Calculated properties

DFT-r2SCAN run on Cd3UO6 in P21/c finished: ion-clamped dielectric constant = 4.92, minimum optical phonon frequency at q = 0 = 25 cm-1, highest zone-centre vibrational frequency including the LO shift = 701 cm-1, average frequency of the IR-active modes = 31 cm-1